Calculated properties

| Crystal | Symmetry | Case | Theory | Remark | Energy of formation [eV per atom] |
|---|---|---|---|---|---|
| As2BiY3 | P-3m1, trigonal | 33% unlike-species pairs, P3m1 ordering | DFT-HSE06 | doubtful: it includes the strain energy of another functional's geometry | -1.57 |